Calculated properties

With HSE06, we obtain for HfTi₁₁N₁₆ (space group Pm) a mean atomic volume of 10.0 Å3/atom.
Calculations on a neutral Hf vacancy (site 2 of 2) in Hf4ZnInN2 (space group P-6m2) (32-atom cell) with r2SCAN+SOC yield a density of states N(E) averaged over approximately EF ± 0.4 eV of 0.365 states/eV per atom.
Calculations on a neutral Sb vacancy (site 2 of 3) in InAl3PSb3 (space group Pmm2) (32-atom cell, from the pure elements) with PBEsol (remark: doubtful: the cell, or its vacuum, may be too small for this result) yield a ΔEf of 2.11 eV.
With PET-OMat-S (machine-learned potential), we obtain for the Al_Cu[0] defect (site 2 of 2) in TiCu₆Al₆ (space group C2/m) (26-atom cell, μi = μi(pure element)) a ΔEf of 0.43 eV.
With HSE06, we obtain for the MgYAuCu(110) surface (space group F4̄3m) (slab thickness = 4.7 Å) (remark: doubtful: it includes the strain energy of another functional's geometry) a γ_surf of 1.02 J m⁻².
Calculations on the In_Sn defect in Cd₂HfSnO₆ (space group R3) (sublattice concentration 1/4) with HSE06 yield a calculated max. energy gap near EF of 3.408 eV, a calculated electronic gap between occupied and empty levels of 0.000 eV, a total magnetization of the cell of 1 Bohr magnetons and a maximum local spin moment of 0.099 Bohr magnetons.
With PBEsol, we obtain for YZrAs (space group I4/mmm) a bulk modulus of 100 GPa.
Calculations on a neutral Ga vacancy in Ba2GaBi5 (space group I4mm) (32-atom cell) with PBEsol yield a density of states N(E) averaged over approximately EF ± 0.4 eV of 0.545 states/eV per atom.